{"formula": "cubic ZrPbO3", "sg": "Pm-3m, no. 221", "xc": "HSEsol", "calculated band-gap energy [eV]": 3.37}
{"formula": "MoSiC2", "sg": "P3m1, no. 156", "case": "at 16 GPa", "xc": "r²SCAN", "calculated band-gap energy [eV]": 0.00}
{"formula": "NbLi4KO5", "sg": "P-1, no. 2", "case": "+3% biaxial (001) strain at constant perpendicular cell length", "xc": "PBEsol", "strain energy Es [meV/atom]": 11.23, "average in-plane normal stress (+ tensile, − compressive) [GPa]": 5.668}
{"formula": "Sn3Si7", "sg": "R3m, no. 160", "xc": "r2SCAN+rVV10", "formation energy per atom [eV per atom]": 0.15}
{"formula": "Ni4Ti3Al", "sg": "Im-3m", "xc": "EAM (force field)", "bulk modulus [GPa]": 118}
{"formula": "AuInP2O6", "sg": "C2, no. 5", "xc": "PBE+D3(BJ)", "formation energy per atom [eV per atom]": -1.40}
{"formula": "PdNi", "sg": "P-6m2, no. 187", "xc": "PBEsol", "polycrystalline transverse sound velocity [km s⁻¹]": 2.447, "Debye temperature from elastic wave velocities [K]": 351.0}
{"formula": "MgCdSSe", "sg": "P3m1", "xc": "vdW-DF-cx", "calculated band-gap energy [eV]": 1.50}
{"formula": "TiBiO3", "sg": "R3m, no. 160", "xc": "PBEsol", "mean density of states in a window of roughly ±0.2 eV centred on EF [states/eV per atom]": 0.567}
{"formula": "NiSO4", "sg": "Cmcm, no. 63", "xc": "HSE06", "net spin moment [μ_B/atom]": 0.33}
{"formula": "YSc2InN4", "sg": "I-4m2", "case": "-3% uniaxial strain along [110]", "xc": "PBEsol", "strain energy Es [meV/atom]": 11.69, "uniaxial stress σ (positive in tension) [GPa]": -10.09}
{"formula": "LiNa3S4", "sg": "P3m1, no. 156", "case": "(0001)-plane biaxial strain: +2%", "xc": "PBEsol", "calculated minimum direct energy gap [eV]": 1.241}